Compound, Space group, Functional, Computed largest eigenvalue gap in the neighborhood of the Fermi level [eV], Computed HOMO-LUMO gap [eV], experimental value
Ga3Al2As5, Cm, GW (G0W0@PBE), 1.649, 1.649, "Al0.40Ga0.60As (alloy, F-43m): band gap = 1.92 eV (film, 296 K, band-edge photoluminescence peak energy, composition by AES)"